TASK predicts that the point defect W_Ti in TiMn3Ir2Al2 in P-4m2, #115 (1 in 4) (remark: doubtful) has a density of states within about 0.4 eV of the Fermi energy of 0.566 states/eV per atom, a spin polarization around the Fermi energy of -28.04 %, a total magnetization of the cell of 43.98 μ_B and a maximum site-projected spin moment of 3.797 μ_B. MS1 gives the point defect Hg_Cd (site 2 of 2) in ordered Mg0.375Cd0.375Zn0.25Se in P-4, #81 (1 in 6) (remark: doubtful: it includes the strain energy of another functional's geometry) an energy of substitution of 0.8 eV. DFT-LDA predicts that the point defect Ru_Si in pyrite-type SiN2 (1 in 16) has a calculated maximum bandgap in the neighbourhood of the Fermi energy of 3.413 eV and a calculated HOMO-LUMO energy gap ΔEHL of 0.000 eV. r²SCAN+D3(BJ)-ATM predicts that Sb substituting for Se in Ta3ReS6Se2 in Cm (1 in 4) has an energy of substitution of 2.0 eV. GGA-PBEsol predicts that V3Cr3Pd2 in R32, #155 has a mass density of 8.408 g/cc, a mean NN distance of 2.410 Å, a unit-cell edge length a of 6.645 Å, a length of lattice vector c of 8.083 Å, an average bond length from V to its 14 closest atoms of 2.728 Å and an average bond length from Cr to its 14 closest atoms of 2.720 Å. DFT-LDA gives a sheet of La2SnI2 in P-3m1 (2 layers) (remark: doubtful: the gap is so narrow that the bands may be crossed or inverted) a calculated smallest valence-to-conduction band gap at the same k-point of 0.250 eV. HSE gives the point defect Br_Se in ordered Mg0.25Hg0.75Se in P-43m, #215 (1 in 16) a calculated maximum bandgap in the neighbourhood of the Fermi energy of 0.736 eV and a calculated HOMO-LUMO energy gap ΔEHL of 0.000 eV. HSE predicts that a (100)-oriented MgPt5Pd2 surface in I4/mmm, #139 (5.8 Å film) has a workfunction of 5.1 eV. MS-PBEl gives the point defect Mo_Ta in ditantalum silicide in I4/mcm, #140 (1 in 16) (remark: doubtful: it includes the strain energy of another functional's geometry) an energy of substitution of 0.4 eV. HSE gives the (100) surface of K2CuVS4 in Fddd (6.7 Å film) a calculated bandgap of 0.4 eV. r²SCAN predicts that a neutral Al vacancy in Pd5Al2 in P-1 (28-atom cell) has an average displacement of first-nearest-neighbor atoms away from the defect site of -0.024 Å and a largest host-atom relaxation distance of 0.105 Å. LAK predicts that the point defect P_Sb× in Al7P4Sb3 in R3, #146 (42-atom cell) has a calculated maximum bandgap in the neighbourhood of the Fermi energy of 1.896 eV and a calculated HOMO-LUMO energy gap ΔEHL of 1.896 eV. vdW-DF-C09 gives La2FeAlC in P4/mmm, #123 a net spin moment of 0.1 Bohr magnetons per atom. GGA-PBEsol gives the point defect Mn_Zr in c-zirconium(IV) nitride in I-43d, #220 (1 in 12) an energy of substitution of 5.3 eV. r²SCAN predicts that CsSrBiBr6 in P312 (remark: without LO-TO splitting) has a highest Γ-point phonon frequency of 159 cm-1. r²SCAN gives a (001)-oriented YGeBi surface in Cmcm, #63 (6.2 Å film) (remark: doubtful) a workfunction of 4.1 eV. GGA-PBEsol gives a film with its surfaces parallel to the (110) planes of MgScGa (about 9 Å thick, with Lu for the outermost Sc) a mean NN distance of 2.745 Å, a geometric thickness (center to center of the outermost atoms) of 6.993 Å and a minimum distance d_min from a substitution site to any atom in the rest of the slab of 2.797 Å. PET-OMAD-S (machine-learned potential) gives the point defect W_Mo× in ordered W0.5Mo0.5Si0.5Ge1.5 in Amm2, #38 (36-atom cell, from the pure elements) an E_form of 0.6 eV. PET-MAD-S 1.6 (machine-learned potential) predicts that BaRuP in P4/nmm, #129 has an elastic stiffness coefficient c44 of 4.03 GPa and a Poisson's ratio (Hill) of 0.274. DFT-LDA gives the point defect Rb_Cs in Cs2NiP2S6 in P21/c, #14 (1 in 8) a total magnetization of the cell of 8 μ_B and a maximum site-projected spin moment of 1.198 μ_B. r²SCAN+D3(BJ) gives YAlSi in I41md, #109 a density of states within about 0.4 eV of the Fermi energy of 0.197 states/eV per atom. HSE predicts that a (001)-oriented strontium molybdate surface in P21/c, #14 (10.5 Å film) has a calculated smallest valence-to-conduction band gap at the same k-point of 5.697 eV. optPBE-vdW gives Fe3Ni4Pd in Cmmm, #65 (remark: doubtful: it includes the strain energy of another functional's geometry) an E_mix (ref. Fe3Pd5 and Fe3Ni5, both Cmmm) of 16.89 meV/atom. HSE predicts that the (100) surface of Ga3Al2P5 in C2 (12.9 Å film) has an EA of 3.3 eV.